{"compound": "a-In-Ga-O (cation ratio In:Ga = 1:2)", "system": "O atom (bonded to 2 In and 2 Ga at 1.86 to 2.26 Å), undefected host, quenched structure no. 4", "method": "r2SCAN with semicore states", "remark": "such values missed their lab check; a learned potential made the glass", "¹⁷O quadrupole coupling constant (C_Q) [MHz]": 3.08}
{"compound": "a-InGaZnO4 at a low density of 4.75 g/cm³", "system": "Ga atom (neighbours O at 1.81, 1.84, 1.90 and 1.91 Å; nearest metal Ga at 2.80 Å; 4.74 Å from the defect) at an O vacancy with one H 4.1 Å away (charge 0; as H on metal; the missing O was bonded to 1 In and 2 Ga; the metals nearest to the vacant site are In at 1.7 Å, Ga at 2.3 Å, Zn at 2.3 Å, Zn at 3.8 Å and Ga at 3.8 Å)", "method": "LAK on r2SCAN geometries", "remark": "a learned potential made the glass; this form is never the stable one in HSE06", "l = 0 component of the spin population in the atom's PAW augmentation sphere [electrons]": 0.005, "atomic p spin population (PAW sphere) [electrons]": 0.005, "on-site d spin population (PAW sphere) [electrons]": 0.001}
{"compound": "AlAs", "space_group": "F-43m", "system": "recoiling As atom, bonded to 4 Al, 144-atom cell at 0 K, kicked along [-0.2 -1 -0.57], 29° from pointing at a bonded neighbour, on a line that passes 1.2 Å from the Al atom 2.1 Å ahead", "method": "r2SCAN molecular dynamics", "remark": "not checked against measurements", "threshold displacement energy for any permanent damage [eV]": 28.4, "displacement threshold T_d for generating any Frenkel pair [eV]": 28.4}
{"compound": "single H trapped at an O vacancy in amorphous In–Sn–O with an In:Sn cation ratio of 1:1", "system": "per-site values, averaged", "method": "HSE06 (relaxed in HSE06)", "remark": "a learned potential made the glass; not checked against measurements; the RPA puts such levels lower in energy; some of its traps are shallow in r2SCAN, and may ionise in a larger cell; leaves out sites that trap nothing; at some sites another trap is over 1 eV lower", "(+/-) defect level below the bottom of the conduction band [eV]": -0.80}